[r2SCAN+rVV10 with HSE06 band edges] orthorhombic Sr2SnS4(100) on orthorhombic NaAlF4(010): band offset VBM(Sr2SnS4) − VBM(NaAlF4) = 4.30 eV, band offset CBM(Sr2SnS4) − CBM(NaAlF4) = -1.41 eV
[r2SCAN+rVV10 with HSE06 band edges] cubic CaF2(111) on trigonal ZrSe2(0001), coincidence cell 2: band offset VBM(CaF2) − VBM(ZrSe2) = -3.92 eV, band offset CBM(CaF2) − CBM(ZrSe2) = 4.73 eV
[r2SCAN+rVV10 with HSE06 band edges] tetragonal ZrGeO4(001) on orthorhombic NdBO3(101) (remark: 4f levels left out): band offset VBM(ZrGeO4) − VBM(NdBO3) = -0.524 eV, band offset CBM(ZrGeO4) − CBM(NdBO3) = -1.12 eV
[r2SCAN+rVV10 with HSE06 band edges] I-42d ZnSnP2(110) on Fd-3m Si(110): band offset VBM(ZnSnP2) − VBM(Si) = -0.203 eV, band offset CBM(ZnSnP2) − CBM(Si) = 0.398 eV